Calculated properties

| Crystal | System | Functional | Remark | Bond length averaged over cation layer 7 counting inward from the surface with the higher vacuum level E_vac [Å] | Bond length averaged over cation layer 8 counting inward from the surface with the higher vacuum level E_vac [Å] | Bond length averaged over cation layer 9 counting inward from the surface with the higher vacuum level E_vac [Å] | Bond length averaged over cation layer 10 counting inward from the surface with the higher vacuum level E_vac [Å] | Bond length averaged over cation layer 11 counting inward from the surface with the higher vacuum level E_vac [Å] | Bond length averaged over cation layer 12 counting inward from the surface with the higher vacuum level E_vac [Å] |
|---|---|---|---|---|---|---|---|---|---|
| a free-standing (100) film of 12 cation layers cut from anatase (I41/amd) TiO2 | bare | r2SCAN+rVV10 | not checked against measurements | 1.945 | 1.943 | 1.949 | 1.937 | 1.951 | 1.881 |